r2SCAN+rVV10 gives the P_{Se} defect (site 1 of 3) in monoclinic PdSe6Cl2 (space group No. 14) (1-in-24 replacement) a cell length a of 4.262 Å, a lattice constant b of 8.489 Å, a lattice parameter c of 13.00 Å, an average nearest-neighbor distance at the 2-coordinate dopant site of 2.275 Å and a ΔV_atom/V_atom of -0.465 %.
DFT (PBEsol) gives trigonal CoAl11 (space group No. 164) a cell length a of 2.821 Å and a lattice parameter c of 26.98 Å.
r2SCAN meta-GGA predicts that the Bi_{Ge} defect in orthorhombic Sr3GeO (space group No. 74) (1-in-8 replacement) has a cell length a of 7.145 Å, a lattice constant b of 10.10 Å, a lattice parameter c of 7.180 Å, an average nearest-neighbor distance at the 12-coordinate dopant site of 3.661 Å and a ΔV_atom/V_atom of 0.672 %.
r2SCAN meta-GGA predicts that Ir substituting for In in In2Si2O7 (space group Fd-3m) (1 in 8) has a cell length a of 9.424 Å, an average nearest-neighbor distance at the 2-coordinate dopant site of 2.001 Å and a ΔV_atom/V_atom of -0.312 %.
r2SCAN meta-GGA gives TiSn3S7Se (space group R3m) a cell length a of 7.450 Å and a lattice parameter c of 17.48 Å.
DFT (PBEsol) predicts that LaCu2F8 (space group I422) has a cell length a of 5.512 Å and a lattice parameter c of 10.60 Å.
HSE06 hybrid DFT predicts that Se substituting for Te in FrTe (space group Pbam) (1 in 16) has a cell length a of 6.382 Å, a lattice constant b of 12.02 Å, a lattice parameter c of 5.092 Å, an average distance from the dopant site to its nearest neighbor of 2.592 Å and a ΔV_atom/V_atom of -0.043 %.
r2SCAN meta-GGA gives the Si_{Al} defect (5-fold site) in orthorhombic La2Zn5Al3 (space group No. 21) (1-in-9 replacement) a cell length a of 6.110 Å, a lattice constant b of 6.109 Å, a lattice parameter c of 10.58 Å, an average nearest-neighbor distance at the 5-coordinate dopant site of 2.558 Å and a ΔV_atom/V_atom of -0.827 %.
r2SCAN meta-GGA predicts that Ag2PbGeS4 (space group Ama2) has a cell length a of 10.18 Å, a lattice constant b of 10.39 Å and a lattice parameter c of 6.895 Å.
r2SCAN meta-GGA gives a vanadium atom occupying a tantalum lattice site in cubic Au3TaSe4 (space group No. 215) (1-in-4 replacement) a cell length a of 6.061 Å, an average nearest-neighbor distance at the 4-coordinate dopant site of 2.419 Å and a ΔV_atom/V_atom of -0.846 %.
r2SCAN meta-GGA gives the Ni_{Al} defect in D0c Pt3Al (25% Ni doping) a cell length a of 5.495 Å, a lattice parameter c of 7.753 Å, an average nearest-neighbor distance at the 12-coordinate dopant site of 2.744 Å and a ΔV_atom/V_atom of -0.828 %.
r2SCAN meta-GGA predicts that tetragonal YB2C2 (space group No. 140) has a cell length a of 5.330 Å, a lattice parameter c of 7.202 Å, a crystallographic density Dx of 4.368 g/cc, a nearest-neighbor distance averaged over all atoms of 1.750 Å and a closest atom–atom distance of 1.516 Å.
HSE06 hybrid DFT predicts that C substituting for O (next to 4 Ca) in Ca2Ta2O7 (space group Fd-3m) (1 in 28) has a cell length a of 10.47 Å, an average nearest-neighbor distance at the 4-coordinate dopant site of 2.384 Å and a ΔV_atom/V_atom of 0.971 %.
r2SCAN meta-GGA gives Zn substituting for Ga in Sr2RuGa6 (space group P-3) (1 in 18) a cell length a of 6.018 Å, a lattice parameter c of 5.825 Å, an average nearest-neighbor distance at the 3-coordinate dopant site of 2.679 Å and a ΔV_atom/V_atom of -0.144 %.
r2SCAN meta-GGA gives orthorhombic SrMg4Ga2 (space group No. 65) a cell length a of 4.557 Å, a lattice constant b of 16.00 Å and a lattice parameter c of 4.556 Å.
DFT (PBEsol) predicts that the Si_{As} defect (site 3 of 3) in tetragonal U2Cu2As3O (space group No. 129) (8.33% Si doping) has a cell length a of 3.854 Å, a lattice parameter c of 17.52 Å, an average nearest-neighbor distance at the 4-coordinate dopant site of 2.428 Å and a ΔV_atom/V_atom of -0.601 %.